Computed values

## AgAlSeS (space group #24)
r²SCAN results
largest electro-optic tensor element rij: 2.14 pm/V
largest EO figure of merit n³r: 29.1 pm/V
maximum n³r/ε with ε along the applied field: 3.58 pm/V